r2SCAN gives an O vacancy with one H 2.5 Å away (charge 0; as H on metal; the missing O was bonded to 1 In, 1 Ga and 1 Zn; the metals nearest to the vacant site are In at 2.0 Å, Zn at 2.2 Å, In at 2.6 Å, Ga at 3.1 Å and Zn at 3.1 Å) in low-density a-InGaZnO4 (ρ = 5.24 g/cm³) (remark: not checked against measurements; a learned potential made the glass; this form is never the stable one in HSE06) an In, Ga and H hyperfine-induced ESR width (SD of the full spectrum about its centre) of 424.3 mT, a standard deviation of the complete electron paramagnetic resonance line shape from hyperfine coupling to all indium, gallium and hydrogen nuclei but the single largest contributor of 7.7 mT and a fractional spin participation ratio in a supercell of approximately 170 atoms of 0.030.
HSE06 on r2SCAN geometries predicts that an O vacancy (charge +1; the missing O was bonded to 3 Ga; nearest metals Ga at 1.9 Å, Ga at 2.2 Å, Ga at 3.1 Å, Ga at 3.1 Å and Ga at 3.2 Å) in Ga2O3 in the amorphous phase (remark: not checked against measurements; a learned potential made the glass; this form is never the stable one in HSE06) has an In, Ga and H hyperfine-induced ESR width (SD of the full spectrum about its centre) of 50.9 mT, a standard deviation of the complete electron paramagnetic resonance line shape from hyperfine coupling to all indium, gallium and hydrogen nuclei but the single largest contributor of 31.9 mT and a fractional spin participation ratio in a supercell of approximately 180 atoms of 0.048.
LAK on r2SCAN geometries predicts that an O vacancy holding one H (charge 0; as H on metal; the missing O was bonded to 2 In and 1 Ga; nearest metals Ga at 2.0 Å, In at 2.0 Å, In at 2.1 Å, In at 3.7 Å and Ga at 3.7 Å) in amorphous In-Ga oxide (In:Ga = 1:1) (remark: not checked against measurements; a learned potential made the glass; it may ionize in a larger cell; this form is never the stable one in HSE06) has an In, Ga and H hyperfine-induced ESR width (SD of the full spectrum about its centre) of 124.0 mT, a standard deviation of the complete electron paramagnetic resonance line shape from hyperfine coupling to all indium, gallium and hydrogen nuclei but the single largest contributor of 28.9 mT and a fractional spin participation ratio in a supercell of approximately 180 atoms of 0.027.